Compound & Symmetry & System & Theory & Remark & Result \\
\hline
TiO2 in the rutile structure with Ce occupying 3 of the Ti sites in 8 formula units & - & stress-free C2 structure, single quasirandom configuration, undistorted rutile axes chosen so that a ≤ b & r²SCAN+rVV10 & not checked against measurements; undoped rutile TiO2 comes out much too soft; includes local shifts around the defects & site-averaged Ti polar displacement δ_a 0.169 Å; b component of the average Ti polar displacement 0.169 Å; mean Ti polar displacement along the c axis 0.000 Å \\
splitting of FeF(CO)4⁺ in vacuum into neutral FeF(CO)3 and the CO cation & - & - & ωB97M-V//ωB97X-D3(BJ) & not checked against measurements; far from the other functionals; a ground state's spin is unsure & dissociation energy D_0 7.34 eV \\
Hf0.5Zr0.5O2:Ti (Pca2₁, Ti on 6.25% of cation sites) & - & single-domain (111) epitaxial film at -3% in-plane biaxial strain, single Hf15Zr15Ti2O64 SQS, 1 ∥ long axis, 3 ∥ polarization defined relative to the fluorite phase & r²SCAN+rVV10 & - & clamped-ion piezoelectric constant e33 0.66 C m⁻²; internal-strain term of e33 -3.02 C m⁻²; elastic constant C33 without internal-strain relaxation 471 GPa \\
Si (silicon) & - & hydrogen interstitial neighboring substitutional zinc (H_i–Zn_Si), charge 0, spin 1/2, about C1 symmetry, nucleus: Si with 3 Si at 2.32 to 2.36 Å and 1 Zn at 2.37 Å, 4.0 Å from the atom with the most spin & HSE06 hybrid DFT & probably depends on the cell's size; the isotropic part lacks core polarization & Fermi-contact hyperfine coupling a for silicon-29 -37.5 MHz; anisotropic ²⁹Si hyperfine constant b (A∥ = a + 2b) -18.8 MHz \\
H-terminated Si0.5Ge0.5(100)-(2×1) (one H per dimer atom) & - & C atom (in C12H15Ru; bonded to 2 H and 2 C; one of 2 alike) of reacted (benzene)(1,3-cyclohexadiene)ruthenium (turned into C12H15Ru (with H from the slab, on Si)), at a coverage of 0.82/nm² & r²SCAN on r²SCAN+rVV10 geometries & one random arrangement of the alloy; other products may be lower & initial-state Bader charge of C (no core hole) 0.02 e; atoms-in-molecules (AIM) charge on C with the core vacancy present and its charge counted -1.08 e; extra electrons in the adsorbate's Bader volumes with the core hole relative to the ground state (overestimate of charge transfer) 0.22 \\
amorphous SiO2 surface with a coverage of 4.1 OH/nm² & - & etch step (*O)3SiF + CHF3(g) → (*O)2SiF2 + *OCHF2 (CHF3 breaking the Si-O back bond), Si site with initial bond lengths Si-F 1.58 Å and Si-O 1.60, 1.61, 1.63 Å, breaking the 1.63 Å bond, 1.45 nm² cell & r²SCAN+rVV10 & one patch of a glass that a learned potential made; one site of one small amorphous model; the reference surface relaxed to a lower form; the saddle may be that of another motion; the surface is metastable, as it has a lower form & ZPE(TS) − ZPE(adsorbed reactant) -0.10 eV; ΔZPE (separated reactants → TS) -0.07 eV \\
gas-phase reaction ZrCl4(NH2Me) → ZrCl4 + MeNH2 & - & - & a collision-limit estimate on PBE0-D3(BJ) & not checked against measurements & log10 of an upper bound on the high-pressure rate constant in s⁻¹ at 200 °C 6.4; log10 of an upper bound on the high-pressure rate constant in s⁻¹ at 300 °C 8.4; log10 of an upper bound on the high-pressure rate constant in s⁻¹ at 400 °C 9.7 \\
MoO(acac) adsorbed on Mo(321) & - & acac: acetylacetonate & RPBE//rev-vdW-DF2 & the same calculation in rev-vdW-DF2 missed its lab check & formation energy ΔE_f with respect to solid molybdenum and gaseous CH4, H2O and H2 3.29 eV \\
CH2C(C)CCCH* → CH2C(C)C* + CHC* on Ru(10-15) & - & - & r²SCAN+rVV10//rev-vdW-DF2 & not checked against measurements & reaction energy E_rxn, non-interacting separate adsorbates -0.75 eV \\
polar orthorhombic (Pca21) Hf0.5Zr0.5O2 with Al on 3.12% of the cation sites, Ga on 3.12% of the cation sites and compensating vacancies on 1.56% of the O sites & - & stress-free, one quasi-random Hf15Zr15AlGaO63 cell, single domain, axis 1 the long one and 3 along the polarization as counted from fluorite & HSE06 hybrid DFT & not checked against measurements & elastic stiffness coefficient c11 (Voigt notation) 307 GPa; elastic stiffness coefficient c22 (Voigt notation) 393 GPa; elastic stiffness coefficient c33 (Voigt notation) 402 GPa; elastic stiffness coefficient c23 (Voigt notation) 131 GPa; elastic stiffness coefficient c13 (Voigt notation) 89 GPa; elastic stiffness coefficient c12 (Voigt notation) 118 GPa \\
OH-terminated amorphous Ta2O5 (4.7 OH nm⁻²) & - & HfCl4 adsorbed on a full inhibitor layer of aniline (bound by aniline + OH* → C6H6N* + H2O; 3.9 per nm²), less one molecule per cell,, in-plane cell area 1.27 nm² & HSE06-D3(BJ)//r²SCAN+rVV10 & not checked against measurements; one patch of a glass that a learned potential made; the slab has a lower form & adsorption energy of the intact molecule, negative when bound -1.25 eV \\
the reaction Co(acac)2* → Co(CH3C(O)CHC(CH2)O)(acac)* + H* on Al/Co-terminated CoAl(110) & - & acac: acetylacetonate & RPBE//rev-vdW-DF2 & the reactant is unbound in this method, so this means little; the top lies below the separated reactants or products & activation barrier relative to the adsorbed reactant -0.20 eV \\
amorphous InGaZnO4 (a-InGaZnO4) & - & O atom (bonded to 1 In and 2 Ga; 3.07 Å from the defect) at an O vacancy holding two H (charge 0; as two H on metals; the missing O was bonded to 2 Ga and 1 Zn; nearest metals Ga at 1.7 Å, Ga at 1.9 Å, Zn at 2.0 Å, Zn at 3.8 Å and In at 3.9 Å) & HSE06 on r²SCAN geometries & such values missed their lab check; a learned potential made the glass & ¹⁷O quadrupole coupling constant (C_Q) 5.85 MHz \\
gaseous Zr(vinyl)Cl3 & - & - & PBE0-D3(BJ) & - & d(Zr-C), centre to ligand 2.143 Å; shortest Zr–Cl bond distance between the central atom and a ligand 2.326 Å; longest zirconium-chlorine distance from centre to ligand 2.342 Å; intrinsic atomic orbital charge on the central Zr 1.27 e; q(Zr) of the central atom from Bader analysis 2.32 e \\
one adsorbed Ru atom on an Pt(111) substrate & - & - & r²SCAN+rVV10 & this method missed its lab check on metal adatoms; the program warned about an electronic state & energy change on adsorbing an isolated atom on the surface (negative if bound) -4.816 eV \\
C (carbon) & Fd-3m, cubic & relaxed [100] tensile loading at a fixed hydrostatic pressure of 4 GPa, with the pressurized crystal as the stress and strain reference & DFT (PBEsol) & past the first instability in r2SCAN & true stress σ at a tensile strain of 32.5% 216.4 GPa; true stress σ at a tensile strain of 35% 220.7 GPa; true stress σ at a tensile strain of 37.5% 222.7 GPa; true stress σ at a tensile strain of 40% 221.2 GPa; true stress σ at a tensile strain of 42.5% 218.9 GPa; true stress σ at a tensile strain of 45% 214.9 GPa \\